* In2Te3, two-dimensional (2D) nanosheet: PBE+D3(BJ) DOS near EF (about ±0.2 eV) 0.392 states/eV per atom
* TaNbAsP [Pmm2], 2 + 2 superlattice: PBEsol average volume per atom 16.3 Å³ per atom
* PbBr2, sheet, two layers, parallel, Br over a deeper Br: HSE06@PBE EA 4.04 eV
* SnS2, two-dimensional (2D) nanosheet, two layers, parallel, S over S: r2SCAN+D3(BJ) EA 5.25 eV
* Bi2Se2Te, two-dimensional (2D) nanosheet, two layers, turned 180°, Se over Bi: LAK EA 4.45 eV
* Ti2CoRuPt2Cu2 [No. 47], 1 + 1 superlattice: MS2 magnetization M 0.09 μB/atom
* Ti2Te2P, two-dimensional (2D) nanosheet: LDA work function 5.18 eV
* Fe2Pt4CuNi [Pmma], 2 + 2 superlattice: PW91 (remark: doubtful: it includes the strain energy of another functional's geometry) formation energy per atom -0.22 eV atom⁻¹